DFT results

[r2SCAN] ZrTi2Pd4As4 (Pm, No. 6): electric field gradient (EFG) Vzz at zirconium nuclei = 4.22 ×10²¹ V/m², (Vxx − Vyy)/Vzz at the Zr site = 0.84, absolute value of the nuclear quadrupole coupling constant of zirconium = 17.9 MHz, highest zero-field quadrupole resonance frequency of the Zr nuclei = 4.87 MHz
[r2SCAN+rVV10] C15H19NO5 (P-1, No. 2): electric field gradient (EFG) Vzz at nitrogen nuclei = -2.64 ×10²¹ V/m², (Vxx − Vyy)/Vzz at the N site = 0.10, absolute value of the nuclear quadrupole coupling constant of nitrogen = 1.30 MHz, highest zero-field quadrupole resonance frequency of the N nuclei = 1.01 MHz
[r2SCAN] TaCoP2 (Pnma, No. 62): electric field gradient (EFG) Vzz at tantalum nuclei = -6.25 ×10²¹ V/m², (Vxx − Vyy)/Vzz at the Ta site = 0.60, absolute value of the nuclear quadrupole coupling constant of tantalum = 479 MHz, highest zero-field quadrupole resonance frequency of the Ta nuclei = 98.8 MHz, electric field gradient (EFG) Vzz at cobalt nuclei = -1.69 ×10²¹ V/m², (Vxx − Vyy)/Vzz at the Co site = 0.16
[r2SCAN] RbLaF4 (Pnma): electric field gradient (EFG) Vzz at rubidium nuclei = -3.69 ×10²¹ V/m², (Vxx − Vyy)/Vzz at the Rb site = 0.99, absolute value of the nuclear quadrupole coupling constant of rubidium = 11.9 MHz, highest zero-field quadrupole resonance frequency of the Rb nuclei = 6.86 MHz, electric field gradient (EFG) Vzz at lanthanum nuclei = -4.88 ×10²¹ V/m², (Vxx − Vyy)/Vzz at the La site = 0.25